At the DFT-LDA level, C2N2O6S2 (space group C2/c) (at 1.5 GPa) (remark: doubtful) shows a harmonic average of the effective mass of holes over crystal directions of 6.786 m_0.